| Crystal | Space group | System | Theory | Remark | Result |
|---|---|---|---|---|---|
| tetragonal Mg₂NiO₃PSc | P4/nmm, tetragonal | - | r2SCAN | - | formation energy -2.07 eV per atom |
| Bi2Mg4O9 | P1 | no spin | r2SCAN | - | density 6.33 g/cm³; cohesive energy 4.48 eV/atom |
| orthorhombic HoIrNi | Imma, orthorhombic | neutral V_Ni | r2SCAN | 4f moments left out | change of the net moment by a vacancy 0.00 μB |
| triclinic FeLi₄NbO₁₂W₂ | P1, triclinic | - | r2SCAN | - | formation energy -2.38 eV per atom |
| orthorhombic GaSc₂Te | Cmcm, orthorhombic | - | r2SCAN+rVV10 | - | density 5.35 g/cm³; energy above competing phases -2 meV/atom; cohesive energy 4.53 eV/atom; states at Fermi level 0.67 per eV per atom |
| tetragonal AgIn₂SbTe₂ | I-4m2, tetragonal | - | r2SCAN+rVV10 | - | elongation of the equilibrium shape 1; flatness of the equilibrium shape 1.57; share of the equilibrium shape on its main form of face 40 %; mean surface energy of the equilibrium shape 0.42 J/m²; formation energy of a 5 nm particle -0.157 eV per atom; sphericity of the equilibrium shape 0.90 |
| hexagonal GaNiZr | P-62m, hexagonal | - | PBEsol | - | magnetic moment 0.00 μB per atom |
| pyrochlore-type O₇Sc₂Si₂ | - | Sbᵢ | r2SCAN, against HSE06's band edges | - | defect's donor level, below the conduction-band bottom 1.47 eV; defect's deepest level, from the nearer band edge 2.10 eV |
| WC-type NTa | - | dilute-limit Cu incorporation | r2SCAN | - | heat of solution of Cu 2.68 eV; heat of solution of Cu at saturation 2.68 eV; change of volume by one atom of Cu -1.8 Å³; excess of the heat at saturation over that from the element 0.00 eV |
| hexagonal Mo₃RbTe₃ | P6₃/m, hexagonal | (11-20)-oriented surface | r2SCAN+rVV10 | - | work function 3.79 eV |
| orthorhombic InMgPt | Pnma, orthorhombic | - | r2SCAN | - | formation energy -0.66 eV per atom |
| orthorhombic O₆Sn₂Ti | Cmmm, orthorhombic | - | r2SCAN | - | density 6.09 g/cm³; energy above competing phases 34 meV/atom; cohesive energy 5.46 eV/atom |
| tetragonal Ag₂NbO₆Ta | P4/mmm, tetragonal | - | HSE06 | - | calculated least direct gap 3.07 eV; calculated band gap with spin-orbit coupling 2.80 eV; density 7.86 g/cm³; energy above competing phases 41 meV/atom |
| Zr3V3C | Fd-3m | (100) surface | r2SCAN | - | surface energy 2.05 J/m² |
| BaZn11 | I41/amd | (101) surface | r2SCAN | - | work function 3.34 eV |
| cubic Laves phase GdNi₂ | - | - | r2SCAN | - | root-mean-square Fermi velocity 3.86 10⁵ m/s; plasma frequency along a 3.10 eV; plasma frequency along b 3.10 eV; plasma frequency along c 3.10 eV |